crystal & space group & theory & elastic constant (C44) [GPa] & elastic constant (C55) [GPa] & elastic constant (C66) [GPa] & elastic constant (C15) [GPa] & elastic constant (C25) [GPa] & elastic constant (C35) [GPa] \\
\hline
YMg3Ni & P21/m & r2SCAN & 11.9 & 11.7 & 34.2 & 11.8 & -2.3 & -5.3 \\